Simulation summary

Crystal & Symmetry & Method & Remark & Mixing energy relative to BaGa$_3$Si and BaAl$_3$Si in the I4mm structure [meV per atom] \\
\hline
Ga$_2$AlBaSi & I4mm & MS2 & doubtful: it includes the strain energy of another functional's geometry & 14.38 \\
GaAl$_2$BaSi & I4mm & DFT-HSE06 & doubtful: the cell and its end members may not have kept one structure & -22.91 \\